formula & space group & system & functional & density of states within about 0.2 eV of the Fermi level [states/eV per atom] \\
\hline
La2PtSn2 & C2/m & (010) surface, 4.6 Å film & r2SCAN meta-GGA & 0.654 \\
MgZrPdCu & F-43m, cubic & (110) slab, 13.6 Å thin film & HSE06 hybrid DFT & 0.616 \\